1. Nb at the bcc Mo Σ19 (116)[1-10] symmetric tilt boundary, substitutional at a Mo site 0.9 Å from the GB plane, one solute per 0.61 nm²: DFT-r2SCAN (remark: this method missed its lab check) dopant or impurity segregation energy, bulk Mo substitutional site as zero (negative if trapped) -0.16 eV